DFT results

## In-Ga-O in the amorphous phase (In:Ga at. ratio 1:2), O atom (bonded to 3 Ga; 3.04 Å from the defect) at an O vacancy holding one H (charge -1; as H on metal; the missing O was bonded to 1 In and 2 Ga; nearest metals Ga at 1.7 Å, Ga at 1.9 Å, In at 2.2 Å, In at 3.2 Å and Ga at 3.5 Å)
DFT (r2SCAN) results
remark: not checked against measurements; a learned potential made the glass; the structure isn't a minimum in HSE06; metals trap two of the electrons, and in HSE06 such forms are almost never as stable as charge +1; without the cell's charged background, about 0.2 eV higher per unit of positive charge; with the core hole its sign may differ
initial-state O 1s core-level binding energy shift relative to the O average in the defect-free film: 0.76 eV
O 1s binding energy shift in the initial-state approximation, relative to the same atom without the defect: 0.12 eV

## amorphous InGaZnO4 with a low mass density of 5.53 g cm⁻³, O atom (bonded to 2 In, 1 Ga and 1 Zn; 2.85 Å from the defect) at interstitial H (charge -1; as H on metal; nearest metals Ga at 1.5 Å, Ga at 2.7 Å, Ga at 2.8 Å, Ga at 3.2 Å and Zn at 3.3 Å)
DFT (r2SCAN) results
remark: not checked against measurements; a learned potential made the glass; usually not the lowest form at this charge; includes a lasting rearrangement of the glass; without the cell's charged background, about 0.2 eV higher per unit of positive charge; with the core hole its sign may differ
initial-state O 1s core-level binding energy shift relative to the O average in the defect-free film: 0.24 eV
O 1s binding energy shift in the initial-state approximation, relative to the same atom without the defect: 0.00 eV

## In-Ga-O in the amorphous phase (In:Ga at. ratio 2:1), O atom (bonded to 3 In and 1 Ga; 3.13 Å from the defect) at an O vacancy holding one H (charge +1; as H on metal; the missing O was bonded to 2 In and 1 Ga; nearest metals Ga at 1.9 Å, In at 2.3 Å, In at 2.6 Å, In at 3.2 Å and In at 3.4 Å)
DFT (r2SCAN) results
remark: not checked against measurements; a learned potential made the glass; without the cell's charged background, about 0.2 eV higher per unit of positive charge; with the core hole its sign may differ
initial-state O 1s core-level binding energy shift relative to the O average in the defect-free film: 0.20 eV
O 1s binding energy shift in the initial-state approximation, relative to the same atom without the defect: 0.18 eV

## amorphous In-Ga-Zn oxide (In:Ga:Zn = 1:4:1), O atom (of a hydroxyl; neighbours Zn at 1.91 Å (which has 4 O), In at 2.18 Å (6 O); H at 0.973 Å; 0.97 Å from the defect) at interstitial H (charge +1; as a hydroxyl; nearest metals Zn at 2.4 Å, Ga at 2.6 Å, In at 2.7 Å, Ga at 2.9 Å and Ga at 3.3 Å)
DFT (r2SCAN) results
remark: not checked against measurements; a learned potential made the glass; without the cell's charged background, about 0.2 eV higher per unit of positive charge; with the core hole its sign may differ
initial-state O 1s core-level binding energy shift relative to the O average in the defect-free film: 0.11 eV
O 1s binding energy shift in the initial-state approximation, relative to the same atom without the defect: 0.64 eV